1. Ni_5/θ-TaN(0001) with 1 ML NH occupying the next N sites, adsorption only, no surface reaction: RPBE (remark: the same calculation in r2SCAN+rVV10 missed its lab check; a lower flat form between the capping groups may have been missed; a much lower form may have been missed; rests on an intact structure that is metastable against reacting with the surface; the flat form may be barely stable, or a saddle; an idealized termination) energy of the heaped or upright form less the flat-lying form -1.17 eV
2. 3-atom rhodium nucleus on the surface of monolayer MoS2, adsorption only, no surface reaction: DFT-PBEsol (remark: the same calculation in r2SCAN+rVV10 missed its lab check; rests on an intact structure that is metastable against reacting with the surface) energy of the heaped or upright form less the flat-lying form 1.09 eV
3. a 6-atom Ti cluster on bare TiN(111), ending in Ti, unreacted with the surface: DFT-PBEsol (remark: the same calculation in r2SCAN+rVV10 missed its lab check; a larger cell may hold a lower, longer shape; the slab's magnetism may be an artefact) energy of the heaped or upright form less the flat-lying form 0.97 eV
4. a 3-atom Sn cluster on hydroxylated α-Al2O3(0001), with 15.3 bridging OH per nm², unreacted with the surface: r2SCAN+rVV10 (remark: this method missed its lab check; may include a change of the surface itself; the flat form isn't level) energy of the heaped or upright form less the flat-lying form 0.09 eV